First-principles data

formula  symmetry  functional  calculated minimum direct band gap [eV]  calculated band gap including spin-orbit coupling [eV]  calculated direct band gap with SOC [eV]
monoclinic F6GeHg3S2  C2/m  DFT-HSE06  4.29  4.06  4.28